Computed values

At the GFN1-xTB (tight binding) level, GaAlAs2 in P3m1 (+1.5% biaxial strain in the (0001) plane) shows an energy relative to the unstrained structure of 4.144 meV atom⁻¹ and an average in-plane stress (tensile positive) of 1.869 GPa. At the rVV10 level, Al<sub>4</sub>Se<sub>3</sub>S<sub>3</sub> in Cm (uniaxial strain ∥ [001]: -1%) shows an energy relative to the unstrained structure of 0.641 meV atom⁻¹ and a σ<sub>uniaxial</sub> (tensile > 0) of -0.938 GPa. According to PET-OMat-S (machine-learned potential), LuScB<sub>2</sub>O<sub>6</sub> in R-3 (+1% strain along [0001], no Poisson relaxation) has an energy relative to the unstrained structure of 0.612 meV atom⁻¹ and a σ<sub>uniaxial</sub> (tensile > 0) of 1.815 GPa. At the DFT (PBEsol) level, Au<sub>2</sub>AsPO<sub>8</sub> in C2 (+3.6% strain along [010], no Poisson relaxation) shows an energy relative to the unstrained structure of 1.376 meV atom⁻¹ and a σ<sub>uniaxial</sub> (tensile > 0) of 0.806 GPa. At the DFT (PBEsol) level, Ga<sub>3</sub>Al<sub>2</sub>N<sub>4</sub>P in Cm (-1% (010) biaxial strain) shows an energy relative to the unstrained structure of 2.708 meV atom⁻¹ and an average in-plane stress (tensile positive) of -3.535 GPa. At the r²SCAN+SOC level, Al<sub>2</sub>Tl<sub>2</sub>SSe<sub>3</sub> in P3m1 (-3% (0001) biaxial strain) shows an energy relative to the unstrained structure of 17.14 meV atom⁻¹ and an average in-plane stress (tensile positive) of -4.177 GPa. At the r2SCAN meta-GGA level, rhombohedral BiAlO<sub>3</sub> in R3c (under biaxial strain of +2.4% in the (11-20) plane, other dimensions fixed) shows an energy relative to the unstrained structure of 11.21 meV atom⁻¹ and an average in-plane stress (tensile positive) of 6.228 GPa. At the r²SCAN+rVV10 level, BN in Fmm2 (shear strain of +3.6% between the [001] and [010] directions) shows an energy relative to the unstrained structure of -0.140 meV atom⁻¹ and a shearing stress (τ) of -0.136 GPa. According to DFT-LDA, LiScPtSn in F-43m (under biaxial strain of +3% in the (001) plane, other dimensions fixed) has an energy relative to the unstrained structure of 22.98 meV atom⁻¹ and an average in-plane stress (tensile positive) of 7.096 GPa. According to non-SCC DFTB (tight binding), 15R-SiC (uniaxial strain ∥ [11-20]: +1.6%) has an energy relative to the unstrained structure of 3.530 meV atom⁻¹ and a σ<sub>uniaxial</sub> (tensile > 0) of 6.523 GPa. At the MACE-MPA-0 (machine-learned potential) level, h-BN-type MgO (under biaxial strain of +1.5% in the (11-20) plane, other dimensions fixed) shows an energy relative to the unstrained structure of 4.263 meV atom⁻¹ and an average in-plane stress (tensile positive) of 3.897 GPa. According to PBEsol+D3(BJ)-ATM+SOC, CsAgPo in P4/nmm (+1% (001) biaxial strain) has an energy relative to the unstrained structure of 0.653 meV atom⁻¹ and an average in-plane stress (tensile positive) of 0.302 GPa.